## niobium dioxide fluoride (Cc, #9)
r2SCAN+rVV10 results
formation energy from the elements: -3.0 eV per atom

## Li11Si6As5Te22 (C2, #5)
r2SCAN+rVV10 results
formation energy from the elements: -0.4 eV per atom

## intermetallic Li2ZrBi2 (P-3m1, #164)
r2SCAN+rVV10 results
formation energy from the elements: -0.5 eV per atom

## calcium iridium boride CaIrB (P-6m2, #187)
r2SCAN results
formation energy from the elements: -0.6 eV per atom

## potassium zirconium selenide KZrSe2 (P63/mmc, #194)
r2SCAN results
formation energy from the elements: -1.6 eV per atom

## magnesium carbodiimide (I-4m2, #119)
r2SCAN results
formation energy from the elements: -0.6 eV per atom
experiment: MgCN2 (R-3m): formation enthalpy = -61 kcal/mol (298 K)

## W3P2Se6F6 (P321, #150)
r2SCAN+rVV10 results
formation energy from the elements: -1.5 eV per atom

## CaGa2Br5Cl (P1)
r2SCAN+rVV10 results
formation energy from the elements: -1.4 eV per atom

## sodium copper silicide NaCu2Si (R-3m, #166)
PBE results
formation energy from the elements: -0.1 eV per atom

## ordered Hf0.5Ti0.5Cl2 (Pmn21, #31)
r2SCAN+D4 results
formation energy from the elements: -1.8 eV per atom

## rubidium niobium telluride Rb3NbTe4 (P-421c, #114)
r2SCAN+rVV10 results
formation energy from the elements: -1.0 eV per atom

## Lu2Sc2NH4 (P-3m1)
PBE results
formation energy from the elements: -0.8 eV per atom

## BaPd2Al2 (I4/mmm)
r2SCAN results
formation energy from the elements: -0.7 eV per atom

## Hg2SiTe4 (I-4, #82)
r2SCAN+rVV10 results
formation energy from the elements: -0.1 eV per atom

## SrRhP (P63/mmc)
r2SCAN results
formation energy from the elements: -1.0 eV per atom

## RbInSi2S6 (I4/mcm, #140)
r2SCAN+rVV10 results
formation energy from the elements: -0.9 eV per atom